DFT results

Within r2SCAN, VTi₂GeSi₅ (C2) is found to have an average V-site bond length (10 nearest neighbors) of 2.643 angstrom.